formula	symmetry	method	remark	result
ScTi2Mn	I4/mmm	r²SCAN	-	ρ_calc 4.37 g/cm³; energy above the convex hull of competing phases 18 meV/atom; cohesion energy 4.20 eV per atom; density of states at the Fermi energy 0.52 per eV per atom
Sr₂Sc₂O₅	#74	r²SCAN	-	magnetic moment 0.00 μ_B/atom
CsFe3W2O11	P321	r2SCAN+U	-	maximum magnetic moment on an individual atom 3.82 Bohr magnetons; net magnetization 0.00 T; lowest energy among non-FM spin configurations, referenced to FM -199 meV per magnetic atom
La₂Fe₃Ga₉	#63	r²SCAN	-	ρ_calc 7.26 g/cm³; energy above the convex hull of competing phases 118 meV/atom; cohesion energy 3.71 eV per atom; density of states at the Fermi energy 0.40 per eV per atom
MgCoCuZn₂As₃	#166	r2SCAN+rVV10	the magnetic order is undecided	magnetic moment 0.00 μ_B/atom
Ca₂Fe₂TaN₅	#62	r²SCAN	-	ρ_calc 5.19 g/cm³; energy above the convex hull of competing phases 47 meV/atom; cohesion energy 5.44 eV per atom
CsAgFeCrV₂O₉	#11	HSE06	-	calculated direct gap Eg^dir 2.98 eV
Fe₅Co₂Al₇	#65	r²SCAN	-	V/N 12.2 Å3/atom
LaInSe₃	#62	r2SCAN+rVV10	-	calculated direct gap Eg^dir 0.94 eV
V₃Fe₃Sn₄	#164	r²SCAN	the magnetic order is undecided	maximum magnetic moment on an individual atom 2.76 Bohr magnetons; net magnetization 0.67 T; spin polarization ratio at the Fermi energy (absolute value) 16 %; lowest energy among non-FM spin configurations, referenced to FM 4 meV per magnetic atom
B2 iron rhodium	#221	r²SCAN	-	formation energy -0.23 eV per atom
cubic perovskite strontium cobaltite	-	PBEsol+DMFT at 600 K, paramagnetic	-	instantaneous local moment from dynamical mean-field theory 2.43 Bohr magnetons; local magnetic moment at long times in dynamical mean-field theory 2.07 Bohr magnetons; paramagnetic DMFT band gap 0.0 eV